1. amorphous Ga-Zn oxide (Ga:Zn = 1:2), Zn atom (bonded to 4 O; 3.13 Å from the defect) at an O vacancy holding two H (charge +2; as one H on metal and a hydroxyl; the missing O was bonded to 1 Ga and 3 Zn; nearest metals Zn at 1.7 Å, Zn at 2.0 Å, Zn at 2.9 Å, Ga at 3.0 Å and Zn at 3.1 Å): r2SCAN (remark: such values missed their lab check; a learned potential made the glass; includes a lasting rearrangement of the glass) ⁶⁷Zn quadrupolar coupling constant C_Q -35.7 MHz, EFG asymmetry parameter η 0.83
2. α-quartz GeO2 [P3121], F on O's site next to Y on Ge's site, in its lowest form at each charge: r2SCAN (remark: not checked against measurements) relaxation volume for q = -2, EF at the VBM 22.4 Å³, charge-state -2 relaxation volume, Fermi level pinned to the conduction band edge 9.1 Å³, slope of defect formation energy vs. (001) biaxial tensile strain, charge state -2, Fermi level at VBM -110 meV/%, strain derivative of the defect formation energy for uniaxial stress along [100] (tensile strain positive), charge state -2, EF at the VBM, minimum over defect orientations -65 meV/%, formation energy change per unit tensile strain under [100] uniaxial stress, highest value over orientations, q = -2, EF at the valence band maximum -6 meV/%
3. α-quartz silicon(IV) oxide, defect pair of a sulfur substitutional on oxygen and a zirconium substitutional on silicon, charge -1, spin 1/2, about C1 symmetry, nucleus: O with 2 Si at 1.60 to 1.63 Å, 3.64 Å from the atom with the most spin: HSE06 a_iso(¹⁷O) -28.9 MHz, ¹⁷O dipolar hyperfine coupling T (A∥ = a_iso + 2T) -1.38 MHz, ¹⁷O nuclear quadrupole coupling e²Qq/h -5.20 MHz, EFG asymmetry parameter η 0.21, net unpaired spin inside the atomic Voronoi polyhedron 0.039 electrons, s contribution to the site's PAW-sphere spin magnetisation 0.003 electrons
4. thermal ALD of Mo on Mo(110) using MoCl4 and SiH4, doses: 10 Pa for 2 s then 100 Pa for 10 s, with 5 s purges: a mean-field microkinetic model on rev-vdW-DF2 (worse than guessing on published processes) (remark: this model missed its lab check; some by-products' volatility is assumed; no growth of Mo, with solid Si favoured; that may be false, as this functional puts deposition too far uphill) net Mo deposition per ALD cycle at 100 °C 0.027 atoms/nm²
5. (CH3)2NNH2* dissociation to CH3N(CH2)NH2* and H* on the Rh(111) surface at a Cp precoverage of 1.9 nm⁻², A = 1.57 nm²: rev-vdW-DF2 (remark: this method missed its lab check on clean surfaces' barriers) forward activation barrier from the adsorbed reactant 0.72 eV
6. (110)-oriented silicon in which every top surface atom carries one H atom, etch step (*Si)(*SiH)SiF2 + H2O2(g) → (*SiH)SiF2(OH) + *Si(OH) (H2O2 breaking the Si-Si back bond; once the site has reacted with 1 HF), in-plane cell area of 1.25 nm²: rev-vdW-DF2//r2SCAN+rVV10 (remark: not checked against measurements) adsorption energy of the pre-reaction complex (negative if exothermic) -0.31 eV, E(product) − E(separated reactants) -5.53 eV
7. reaction 2 Ni(CH2CHCH2)Cp(g) + 17/2 [AlH(CH3)2]2(g) → Ni2Al3(s) + 2 Al(CH2CHCH2)(CH3)2(g) + 2 AlCp(g) + 10 Al(CH3)3(g) + 17/2 H2(g): ωB97M-V with measured sublimation enthalpies and rev-vdW-DF2's formation energy of the solid (remark: this method missed its lab check) enthalpy of reaction at 298 K 1.01 eV
8. amorphous In-Ga-Zn oxide (In:Ga:Zn = 1:3:6), Ga atom (bonded to 4 O; 3.04 Å from the defect) at an O vacancy holding one H (charge +1; as H on metal; the missing O was bonded to 1 Ga and 3 Zn; nearest metals Zn at 1.6 Å, Ga at 2.3 Å, Zn at 2.5 Å, Ga at 3.0 Å and Zn at 3.2 Å): r2SCAN (remark: such values missed their lab check; a learned potential made the glass) C_Q (e²qQ/h) of ⁷¹Ga -15.2 MHz, EFG asymmetry parameter η 0.78
9. the reaction CoH(PF3)4(g) + 2 SiH3N(CH3)2(g) → CoSi2(s) + 4 PF3(g) + 2 CH3NCH2(g) + 9/2 H2(g): RPBE//rev-vdW-DF2 (remark: this method missed its lab check, putting depositions too far uphill) E_elec(products) − E_elec(reactants) 2.55 eV, free energy change of the reaction at 200 °C, 1 bar of each gas -3.08 eV, free energy change of the reaction at 300 °C, 1 bar of each gas -4.10 eV, free energy change of the reaction at 400 °C, 1 bar of each gas -5.11 eV
10. elementary step Si3H8* → SiH3SiHSiH3* + H* on NiSi(111) (Ni/Si termination, PF3 precoverage 2.6 nm⁻²), A = 1.16 nm²: optB88-vdW//rev-vdW-DF2 (remark: not checked against measurements; an adsorbed state may be short-lived) reaction energy at infinite separation of the adsorbed species -1.22 eV
11. amorphous mixed oxide of indium, gallium and zinc in the atomic proportions 1:4:1, O atom (bonded to 3 Ga; 3.42 Å from the defect) at interstitial H (charge +1; as a hydroxyl; nearest metals Ga at 2.4 Å, Ga at 2.4 Å, Ga at 2.8 Å, Zn at 2.9 Å and Ga at 3.0 Å): r2SCAN (remark: not checked against measurements; a learned potential made the glass; without the cell's charged background, about 0.2 eV higher per unit of positive charge; with the core hole its sign may differ) O 1s binding energy shift in the initial-state approximation, relative to the O mean in the pristine film -0.61 eV, initial-state contribution to the O 1s binding energy shift, referenced to the same atom with no defect present -0.08 eV
12. gallium mononitride (GaN), defect pair of a calcium substitutional on gallium and a scandium substitutional on gallium, charge +1, spin 1, about Cs symmetry, nucleus: Ga with 4 N at 1.91 to 1.99 Å, 1.99 Å from the atom with the most spin, mean of 2 alike: PBEsol on HSE06 geometries ⁶⁹Ga quadrupolar coupling constant CQ 16.1 MHz, net unpaired spin inside the atomic Voronoi polyhedron 0.000 electrons
13. β-Si3N4(0001) with 6.0 NH2 and 6.0 NH per nm², reaction N-H* + YCp3 → N-Y(C5H5)2* + CpH (first ligand exchange), 1.50 nm² cell: r2SCAN+rVV10 TS bond length of the new H-C bond 1.24 angstrom, TS bond length of the new Y-N bond 2.41 angstrom, TS bond length of the scissile N-H bond 1.65 angstrom, Y-C distance at the transition state (a bond that the reaction breaks, shortest of 5) 2.79 Å, Y-C distance at the transition state (a bond that the reaction breaks, longest of 5) 3.04 Å, lower bound on the magnitude of the TS imaginary frequency 359 cm^-1
14. stibnite antimony(III) sulfide [Pnma], scandium substitutional on antimony, 4c Wyckoff site, 5 S neighbors at an average of 2.70 Å, chemical potentials referenced to the elemental phases (Δμi = 0): HSE06 (remark: a hybrid suits this metal reservoir poorly; not checked against measurements) E_form (EF at midgap) -4.24 eV, ground-state defect charge for EF − EV = Eg/2 0.00 e, formation energy E_f of the defect with charge +2 for a Fermi level at the top of the valence band -5.20 eV, formation energy E_f of the defect with charge 0 for a Fermi level at the top of the valence band -4.24 eV, formation energy E_f of the defect with charge -2 for a Fermi level at the top of the valence band -1.29 eV
15. beta-gallia, defect pair of a gallium vacancy defect and interstitial hydrogen, gallium site having 4 oxygen neighbours, mean distance 1.84 Å, excess of spin-up over spin-down worth 1 μB at charge +1 and 2 μB at charge 0, charge +1 relaxed to a metastable form: HSE06 (remark: may be a broken-symmetry spin state; one charge is never the lowest (negative U); the spin is unsure; the carrier's state changes on the way, so the curve is extrapolated; from an extrapolated curve; such barriers missed their lab check, and real ones can be far lower) classical electron trapping barrier from configuration-coordinate potential energy curves, defect charge +1 before capture 1.04 eV
16. gaseous IrBr, name: iridium monobromide: binary-encounter-Bethe (BEB) theory on G0W0 levels//ωB97X-D3(BJ) (remark: not checked against measurements) electron-impact ionisation rate coefficient for Maxwellian electrons at kT = 2 eV 7.4e-16 m³/s, electron-impact ionisation rate coefficient for Maxwellian electrons at kT = 3 eV 4.9e-15 m³/s, electron-impact ionisation rate coefficient for Maxwellian electrons at kT = 5 eV 2.5e-14 m³/s, electron-impact ionisation rate coefficient for Maxwellian electrons at kT = 10 eV 1.1e-13 m³/s
17. chlorinated monoclinic HfO2(-111), with 9.2 Cl per nm², ligand transfer Cl* + CF3COOH → CF3COO* + HCl, which hands CF3COO to a top Hf atom (originally bonded to 4 O and 3 Cl), 1.31 nm² cell: r2SCAN+rVV10 (remark: a far lower form of the product probably exists; includes the strain of a crowded layer; the product has a lower form) zero-point energy correction to the reaction energy, from separated reactants to separated products -0.14 eV
18. atomic N adsorbed on Ru(0001) precovered with 1.3 dmbd per nm², 1.59 nm² cell, dmbd: 2,3-dimethylbutadiene: optB88-vdW//rev-vdW-DF2 (remark: the same calculation in rev-vdW-DF2 missed its lab check on clean surfaces; the clean surface's cell may differ in width) weakening of adsorption relative to the clean surface (positive if weaker) -0.06 eV
19. bare rutile TiO2(110), ordered monolayer of the carboxylic acid C13H26O2 (R-COOH → RCOO* + H*, R = dodecyl, H* on a surface anion), 5.23 molecules per nm², 2 per cell: rev-vdW-DF2 (remark: this kind of calculation missed its lab check; sensitive to the slab's thickness; such tilts were far too large; not every molecule is bonded to the surface; protons moved, so the layer isn't quite the equation's product) average tail tilt angle from the surface normal 26 °
20. the reaction W(CH2)(CH3)5* → W(CH3)5* + CH2* on W(110): harmonic transition-state theory on rev-vdW-DF2 (remark: this method missed its lab check on barriers) log₁₀ of the forward rate constant kf (s⁻¹) at 200 °C 12.3, log₁₀ of the forward rate constant kf (s⁻¹) at 300 °C 12.4, log₁₀ of the forward rate constant kf (s⁻¹) at 400 °C 12.5
21. aqueous conversion of [Fe(C6H5O7)(OH)(H2O)2]²⁻ (octahedral, quintet, ligand bound by 1 alcohol OH and 2 carboxyl O, protonated at coordinated alcohol O) to [Fe(C6H5O7)(OH)(H2O)]²⁻ (trigonal bipyramidal, quintet, ligand bound by 1 alcohol OH and 2 carboxyl O, protonated at coordinated alcohol O), balanced by liquid water; ligand, in any protonation state: citrate: PBE0-D3(BJ)/SMD//B3LYP-D4 with no outer waters (remark: not checked against measurements) standard Gibbs energy difference (products − reactants) at 25 °C -1.5 kJ/mol
22. regular bond between Si and O near the interface of HfO2/SiO2 on Si0.75Ge0.25(001) under strain to Si, 0.5 Å into the amorphous SiO2 from interface 1, the upper (001) face of Si0.75Ge0.25 against SiO2, total charge 0, reaction: Si-O + HCl → Si-Cl + H-O: HISS (remark: one path at one site in one model; an end point may not be fully relaxed; not checked against measurements) activation barrier in the forward direction 0.73 eV, reverse barrier 0.82 eV, energy of the final state relative to the initial state -0.09 eV
23. rhombohedral bismuth triselenide, nickel substitutional on bismuth: r2SCAN+rVV10 QTAIM charge of the Ni atom with the defect in the -1 charge state 0.75 e
24. MgZnO2 [Pmc21], K on Mg's site, an ordered alloy: r2SCAN with HSE06 band edges + a polaron self-interaction correction (remark: this method missed its lab check on levels) ZPL (e⁻ capture at q = 0) 2.45 eV, lattice reorganization energy λ (e⁻ capture, initial q = 0) 0.76 eV, avg. phonon energy (e⁻ capture at q = 0) 55 meV, lower bound on the electron–phonon coupling strength (Huang–Rhys S) for electron capture at defect charge 0 13.9, classical barrier for nonradiative electron capture in the 0 charge state 0.92 eV, free-to-bound emission linewidth at 300 K (electron capture in charge state 0) 0.54 eV